Simulation summary

Compound; Symmetry; Case; Method; Remark; Largest local magnetic moment (spin contribution) [Bohr magnetons]
Fe2Ni; I4/mmm; neutral interstitial N, 27-atom cell; GGA-PBE; doubtful; 2.610